DFT results

Calculations on a slab model of the orthorhombic Pca21 HfO₂ (011) surface (free-standing, 8 cation layers) (polar axis c, with 3 H2O taken up on each face and 1 × (H⁺ taken off on the positive face and H⁺ added on the negative face) per 37 Å² cell) with LDA on r2SCAN+rVV10 geometries (remark: not checked against measurements; rough, as the bare film leaves this phase) yield a ΔE per cell for H₂O uptake by the bare film (ΔE < 0 is favorable) of -9.864 eV.
Calculations on a slab model of the orthorhombic Pca21 ZrO₂ (001) surface (free-standing, 2 cation layers) (polar axis c, with 2 H2O taken up on each face per 27 Å² cell, faces named by its polarization as cut) with PBEsol on r2SCAN+rVV10 geometries (remark: the same calculation in r2SCAN+rVV10 missed its lab check; the film left that phase as it relaxed, and what it became depends on the search; rough, as the bare film leaves this phase) yield an adsorption energy per H₂O relative to the bare film (negative if favorable) of -1.262 eV.